HISS predicts that near-interface Sn_Ga in an a-Al₂O₃/a-InGaZnO₄ stack (2.5 Å into the amorphous InGaZnO4 from interface 2, at a site bonded to 4 O) (remark: one site in one model; shallow levels aren't counted) has a stable charge q between the valence and conduction band edges of a-InGaZnO₄ of 1 e.
HISS gives an O vacancy with added H and F near the interface of amorphous SiO₂ on amorphous InGaZnO₄ (0.3 Å into the amorphous SiO2 from interface 1) (remark: one site in one model; shallow levels aren't counted) a stable charge q between the valence and conduction band edges of a-InGaZnO₄ of 2 e.
TASK predicts that near-interface Sn_Ga in an a-HfO₂/a-InGaZnO₄ stack (1.1 Å into the amorphous InGaZnO4 from interface 1, at a site bonded to 5 O) (remark: one site in one model; shallow levels aren't counted; a lower state of another sort isn't counted) has a stable charge q between the valence and conduction band edges of a-InGaZnO₄ of 1 e.